First-principles data

CNH<sub>2</sub>* on Si-terminated HfSi(210) (cell axes b < c < a) / rev-vdW-DF2 / shortest adsorbate-to-substrate C–Si bond distance 1.89 Å / shortest adsorbate-to-substrate C–Hf bond distance 2.16 Å / shortest adsorbate-to-substrate N–Hf bond distance 2.32 Å / carbon–nitrogen bond length in the adsorbate 1.44 Å / nitrogen–hydrogen bond length in the adsorbate 1.02 Å
low-density amorphous InGaZnO<sub>4</sub> (5.24 g/cm³), Ga atom (neighbours O at 1.84, 1.88 and 1.88 Å; H at 1.63 Å; nearest metal In at 3.01 Å; 1.62 Å from the defect) at an O vacancy holding two H (charge +2; as one H on metal and a hydroxyl; the missing O was bonded to 1 In, 1 Ga and 1 Zn; nearest metals Ga at 1.6 Å, Zn at 2.0 Å, Zn at 3.0 Å, In at 3.0 Å and In at 3.6 Å) / r2SCAN (remark: such values missed their lab check; a learned potential made the glass) / ⁷¹Ga quadrupolar coupling constant C_Q 9.6 MHz / quadrupolar asymmetry 0.81
amorphous Ta<sub>2</sub>O<sub>5</sub> layer between TiN(001) electrodes, interface (1) / PBEsol (remark: one small model of the interface; the same calculation in HSE06 failed its lab check) / electron Schottky barrier height at the metal/oxide interface 0.34 eV
interstitial O<sub>2</sub> in amorphous InGaZnO_x (In:Ga:Zn = 2:1:3) / HSE06 (remark: a learned potential made the glass; not checked against measurements, and a related check on crystals missed) / standard deviation over sites beside voids of the effective correlation energy U 0.39 eV
β-Si<sub>3</sub>N<sub>4</sub>(0001) with NH<sub>2</sub> and NH coverages of 6.0 and 6.0 nm⁻², etch step (*N)2SiF2 + HF(g) + iPrOH(g) → (*N)SiF3 + *NH + CH3(CH(CH3)(OH))(g) (HF breaking the Si-N back bond, with iPrOH as the proton's relay; once the site has reacted with 1 HF; the site also has a dative bond to *NH2), 1.50 nm² slab model / r2SCAN+rVV10 / outward surface dipole change per cell from before to after the step, with any gas-phase product removed 0.05 e Å
Pca2_1 HfO<sub>2</sub>:(Al,Gd) with 3.12% Al and 3.12% Gd on the cation sublattice and 1.56% charge-compensating V_O on the O sublattice, 0 GPa, Hf<sub>30</sub>AlGdO<sub>63</sub> quasirandom supercell, single configuration, single domain, 1-axis on the long axis, 3-axis on the polarization vector as defined from cubic fluorite / HSE06 (remark: not checked against measurements) / piezoelectric constant e<sub>33</sub> -1.38 C/m² / piezoelectric constant e<sub>31</sub> -2.04 C/m² / piezoelectric constant e<sub>32</sub> -1.36 C/m² / piezoelectric constant e<sub>15</sub> -0.32 C/m² / piezoelectric constant e<sub>24</sub> 0.58 C/m²
gaseous GeH3(OiPr)⁻, doublet, anion of: isopropoxygermane / ωB97X-D3(BJ) (remark: the ion is at best metastable) / highest net Hirshfeld spin carried by any one H atom bonded only to the central Ge 0.17 / isopropoxide Hirshfeld spin population 0.22
single gas-phase pair of neutral Zn and Zr atoms, spin-polarized (unrestricted), lowest state found / scalar-relativistic r2SCAN / S² expectation value at an internuclear distance of 0.3 Å 2.00 / S² expectation value at an internuclear distance of 0.35 Å 2.01 / S² expectation value at an internuclear distance of 0.4 Å 2.01 / S² expectation value at an internuclear distance of 0.45 Å 2.01 / S² expectation value at an internuclear distance of 0.5 Å 2.02 / S² expectation value at an internuclear distance of 0.6 Å 6.03
polar Pca2₁ Hf<sub>0.5</sub>Zr<sub>0.5</sub>O<sub>2</sub> containing Y on 6.25% of cation sites together with compensating O-site vacancies on 1.56% of O sites, (111) film, -1% biaxial strain, Hf<sub>15</sub>Zr<sub>15</sub>Y<sub>2</sub>O<sub>63</sub> SQS cell, homogeneous polarization switching via Pbcm with O crossing the cation planes / r2SCAN+rVV10 / V/N<sub>cation</sub> at the transition state 32.96 Å^3 / calculated band gap (at the transition state) 3.86 eV
a-InZnO (In:Zn = 1:5), Zn atom (neighbours O at 1.90, 1.91 and 1.96 Å; H at 1.71 Å; nearest metal Zn at 3.01 Å; 1.71 Å from the defect) at an O vacancy holding two H (charge +1; as two H on metals; the missing O was bonded to 4 Zn; nearest metals Zn at 1.8 Å, Zn at 1.9 Å, Zn at 2.3 Å, Zn at 2.4 Å and Zn at 3.1 Å) / HSE06 on r2SCAN geometries (remark: a learned potential made the glass; the structure isn't a minimum in HSE06; this form is never the stable one in HSE06) / s-projected atomic spin population (PAW sphere) -0.004 electrons / p-orbital spin population in the atom's PAW sphere 0.027 electrons / net spin of d character in the atom's projector augmented-wave sphere 0.045 electrons
isolated Mo adatom on Cu(111) with 25% Pb in the top layer / r2SCAN+rVV10 (remark: functionals disagree on its spin; the added element's arrangement is assumed) / nearest Cu neighbor distance in the transition-state geometry of the most favorable hop 2.44 Å / height above the topmost atom of the clean surface at the saddle point of the lowest-barrier hop 1.21 Å / Bader charge at the transition state of the lowest-barrier hop 0.39 e / absolute Hirshfeld spin moment of the adatom at the saddle point of the easiest hop 3.79 μB
Tl-doped Au Σ5 (310)[001] symmetric tilt grain boundary (fcc), solute concentration at the boundary of 1 atom/0.54 nm² / RPBE (remark: only its sign in r2SCAN was checked against measurements) / solute-induced change in the work of separation per solute atom in the Rice-Wang model, lowest-energy site on either fracture surface (negative = embrittling) -0.58 eV
gas-phase reaction Si(CH3)3(OCH3) + cyclo[OSiH2OSiH2OSiH2] → Si(CH3)3(OSiH2OSiH2OSiH2OCH3), second reactant: a molecular model of a siloxane ring of three Si; surface modeled: silica / ωB97X-D3(BJ) / entropy change of the reaction at 298 K and 1 bar -151.0 J/(mol K) / ΔZPE of reaction 3.3 kJ/mol
the reaction AlH(CH3)2* → AlH(CH3)* + CH3* on Al-terminated θ-CuAl2(001) / optB88-vdW//rev-vdW-DF2 (remark: the same calculation in rev-vdW-DF2 missed its lab check) / forward activation barrier from the adsorbed reactant 0.22 eV / transition-state level on the energy profile, with the gas-phase reactant as zero -1.34 eV
V_O in TaN(001)/a-SiO<sub>2</sub>/TaN(001) with 4.0 additional O/nm², within the amorphous SiO<sub>2</sub> layer, d = 3.9 Å from the electrode's outermost plane, interface 2, 2 Si neighbours, 8.0×10¹³ cm^-2 / HSE06 (remark: one site in one model; unstable Bader basins) / number of electrons transferred from the defect to the electrode (Bader) -0.04
layered hexagonal (held flat) ZnO with Mg on 16.7% of the cation sites, clamped to the wurtzite phase's (0001) plane at -2% biaxial strain, one quasi-random Zn40Mg8O48 cell / HSE06 on r2SCAN+rVV10 geometries (remark: not checked against measurements) / valence-band edge referenced to that of the wurtzite film, with anion-site alignment 0.11 eV / energy of the lowest unoccupied state measured from the wurtzite film's, with the anions as the common reference 0.22 eV
gas-phase reaction SiF3(NHEt) → SiF3(NH2) + C2H4 / transition-state theory on ωB97M-V//PBE0-D3(BJ) (remark: not checked against measurements) / log10 k∞ (s⁻¹) at 200 °C -21.3 / log10 k∞ (s⁻¹) at 300 °C -15.2 / log10 k∞ (s⁻¹) at 400 °C -10.9
Sb-doped puckered SnS monolayer, Sb on the Sn sublattice, free-standing / rev-vdW-DF2 (remark: such values missed their lab check) / trap level E<sub>t</sub> − E<sub>v</sub> (+/-) 1.17 eV / trap depth E<sub>c</sub> − E<sub>t</sub> (+/-) 0.33 eV / ε(+1/-1) vs. vacuum -3.62 eV
Si(100)-(2×1), with one H on each dimer atom, reaction Si-H* + TiBr4 → Si-Br* + TiHBr3, 1.18 nm² cell, gas at 10 Pa / transition-state theory on rev-vdW-DF2//r2SCAN+rVV10 (remark: this method missed its lab check on sticking probabilities) / Arrhenius activation energy of the surface reaction starting from the adsorbed state at 250 °C 1.00 eV / decadic logarithm of the rate coefficient in s⁻¹ for reaction out of the adsorbed state at 250 °C 2.5 / lg(k<sub>rev</sub>/s⁻¹), T = 250 °C 11.3 / log10 γ (γ = reaction probability per collision) at 250 °C -11.6
single Ru adatom on TiN(111), with a full layer of O in the places of the next N, and H on one O in three, unreacted adsorbed state / r2SCAN+rVV10 (remark: this method missed its lab check; rests on an intact structure that is metastable against reacting with the surface; an idealized termination) / −E<sub>ads</sub>, relative to the free atom (positive for stable adsorption) 1.71 eV
dangling bond on an As atom back-bonded to two Ga atoms close to the As-terminated GaAs(001)/Al2O3 interface, in the GaAs, 0.7 Å away from interface 1 with Al2O3, top (001) face, arsenic termination / HSE06 (remark: one site in one model; shallow levels aren't counted) / stable charge state at the VBM of GaAs 1 e / most stable defect charge when the Fermi energy is at the bottom of the GaAs conduction band -1 e
HCO adsorbed on Ru(10-15) precovered with 0.6 cymene per nm², 1.69 nm² cell, cymene: p-cymene / rev-vdW-DF2 (remark: this method missed its lab check on clean surfaces; the search may have missed a lower arrangement of the layer) / formation energy E<sub>f</sub> with respect to gaseous CH<sub>4</sub>, H<sub>2</sub>O and H<sub>2</sub> 0.63 eV
indium phosphide InP in F-43m, cubic, shear displacement of 1/2[1-10] across the (111) slip plane, on the shuffle plane, hole density n<sub>h</sub> = 10×10²⁰ /cm³ (free carriers) / PBEsol on r2SCAN geometries (remark: not checked against measurements) / unstable stacking fault energy γ<sub>usf</sub> with relaxation only normal to the slip plane 863 mJ/m²
dication [Al(NO<sub>2</sub>)(H<sub>2</sub>O)<sub>5</sub>]²⁺ in water, octahedral, singlet, ligand bound by 1 O; ligand, in any protonation state: nitrite / B3LYP-D4/C-PCM with 12 explicit outer waters / ⟨r(Al–O_lig)⟩ 1.945 Å / mean Al–O(water) bond distance 1.901 Å / n<sub>HB</sub> donated to outer-shell waters 9 / count of accepted hydrogen bonds from outer-sphere water 2
monoclinic HfO<sub>2</sub> in P2<sub>1</sub>/c, monoclinic, In-for-Hf substitution, charge +1, spin 1, about C1 symmetry, nucleus: O with 2 Hf at 2.14 to 2.29 Å and 1 In at 2.21 Å, with the most spin / r2SCAN on HSE06 geometries (remark: a lower, rearranged state exists; in a test radical the isotropic part was over 25% off the all-electron value) / ¹⁷O A<sub>iso</sub> -41.9 MHz / ¹⁷O axial hyperfine parameter b with A∥ = a + 2b -50.9 MHz
gas-phase dissociative electron attachment e⁻ + BMeEt → BEt + CH3⁻ / CCSD(T)//ωB97X-D3(BJ) (remark: not checked against measurements) / 0 K thermochemical limit for the reaction 3.05 eV
reaction Mo(N(CH3)2)4(g) + 8/3 AlH3(N(CH3)3)(g) → Mo(s) + 8/3 AlH2(N(CH3)2)(g) + 8/3 N(CH3)3(g) + HN(CH3)2(g) + 1/2 H2(g) + 1/6 N2(g) + 2/3 CH4(g) / r2SCAN+rVV10//rev-vdW-DF2 (remark: this method missed its lab check, putting depositions too far uphill) / reaction energy without zero-point or thermal corrections -0.38 eV / Gibbs free energy of reaction at 200 °C and 1 bar partial pressure of each gas -3.29 eV / Gibbs free energy of reaction at 300 °C and 1 bar partial pressure of each gas -3.87 eV / Gibbs free energy of reaction at 400 °C and 1 bar partial pressure of each gas -4.45 eV
amorphous Ta<sub>2</sub>O<sub>5</sub> surface with an OH density of 4.7 nm⁻², reaction HfCp(OMe)3 → HfC8H14O3(H)* (in which the surface's O-H bond parts, with what it took from the surface in brackets; HfCp(OMe)3 = (cyclopentadienyl)trimethoxohafnium), slab cell with a surface area of 1.27 nm² / rev-vdW-DF2//r2SCAN+rVV10 (remark: not checked against measurements; one patch of a glass that a learned potential made; the slab has a lower form) / ΔE<sub>rxn</sub> (separated reactants → adsorbed products) -2.00 eV
gas-phase dissociation Zn(nPr) → Zn + nPr / B2GP-PLYP-D3(BJ)//ωB97X-D3(BJ) (remark: not checked against measurements) / energy required to break the bond at T = 0 K 0.47 eV
P at the coincidence boundary between Mo (001) and TiN (001), one solute per 0.79 nm² of interface, lattice-matched at 8:9 surface cells with a 45° twist, mismatch strain of -0.7% and -0.7% taken up by TiN / RPBE (remark: the same calculation in r2SCAN missed its lab check; an idealized interface, with no sites tried inside the TiN) / Rice-Wang embrittlement energy per solute atom, signed negative for embrittlers and positive for cohesion enhancers, solute ending up on the Mo fracture surface -0.88 eV
Hf at the coincidence interface of Cu(111) with Ru(0001), one solute atom per 0.72 nm², matched at 13:12 surface cells, rotated by 16.1°, Ru strained by -2.7% and -2.7% / PBEsol (remark: the same calculation in r2SCAN missed its lab check; an idealized interface, with no sites tried inside the Ru; the conductor would break within itself first) / Rice-Wang embrittlement energy per solute atom, signed negative for embrittlers and positive for cohesion enhancers, solute ending up on the Cu fracture surface 0.67 eV
polar Pca2₁ HfO<sub>2</sub> containing Mg on 3.12% of cation sites together with compensating O-site vacancies on 1.56% of O sites, 0 GPa, Hf<sub>31</sub>MgO<sub>63</sub> quasirandom supercell, single configuration, single domain, 1-axis on the long axis, 3-axis on the polarization vector as defined from cubic fluorite / r2SCAN (remark: not checked against measurements) / piezoelectric constant e<sub>33</sub> -1.15 C/m² / piezoelectric constant e<sub>31</sub> -1.72 C/m² / piezoelectric constant e<sub>32</sub> -1.42 C/m² / piezoelectric constant e<sub>15</sub> -0.29 C/m² / piezoelectric constant e<sub>24</sub> 0.59 C/m²